DFT results

Task: estimate the r2SCAN meta-GGA result for I substituting for Se in tetragonal La₂CaSe₄ in I-42d (substitution level 1/16).
Answer: lattice constant a 9.057 Å, lattice constant c 9.228 Å, mean distance from the doped site to its 9 nearest neighbours 3.386 Å and change in volume per atom 1.772 %

Task: estimate the r2SCAN meta-GGA result for Pb substituting for Al (site 2 of 3) in tetragonal Al₅TaTi₄ in P4/mmm (substitution level 1/20).
Answer: lattice constant a 2.827 Å, lattice constant c 20.47 Å, mean distance from the doped site to its 12 nearest neighbours 2.918 Å and change in volume per atom 1.365 %

Q: What does r2SCAN meta-GGA give for a Be substitutional (site 3 of 3) in open-framework Si (Si24) (substitution level 1/36)?
A: The lattice constant a is 3.738 Å, the lattice constant b is 10.73 Å, the lattice constant c is 12.80 Å, the mean distance from the doped site to its 4 nearest neighbours is 2.235 Å and the change in volume per atom is -1.442 %.

Task: estimate the DFT (PBEsol) result for CrRu2Be in Fm-3m.
Answer: lattice constant a 5.703 Å, density 9.426 g/cm³, mean distance to the nearest neighbour 2.469 Å and mean distance from Be to its 8 nearest neighbours 2.469 Å

Task: estimate the r2SCAN meta-GGA result for Si substituting for Ge in orthorhombic Ag₂GeSSe₂ in Cmc2₁ (substitution level 1/6).
Answer: lattice constant a 12.25 Å, lattice constant b 7.228 Å, lattice constant c 6.567 Å, mean distance from the doped site to its 4 nearest neighbours 2.231 Å and change in volume per atom -0.762 %

Task: estimate the r2SCAN meta-GGA result for In substituting for Zn in Hg2Zn2SeTe3 in P-4m2 (1 in 8).
Answer: lattice constant a 4.435 Å, lattice constant c 12.60 Å, mean distance from the doped site to its 4 nearest neighbours 2.783 Å and change in volume per atom 2.428 %

Q: What does r2SCAN meta-GGA give for B substituting for Si (site 3 of 3) in rhombohedral Si₇CGe₆ in R3 (substitution level 1/14)?
A: The lattice constant a is 9.913 Å, the lattice constant c is 9.235 Å, the mean distance from the doped site to its 4 nearest neighbours is 2.105 Å and the change in volume per atom is -2.711 %.

Task: estimate the r2SCAN meta-GGA result for Al substituting for Ga (site 1 of 3) in orthorhombic SnGa₄Pd₃Ba₂ in C222 (substitution level 1/12).
Answer: lattice constant a 6.351 Å, lattice constant b 6.389 Å, lattice constant c 10.97 Å, mean distance from the doped site to its 4 nearest neighbours 2.566 Å and change in volume per atom -0.033 %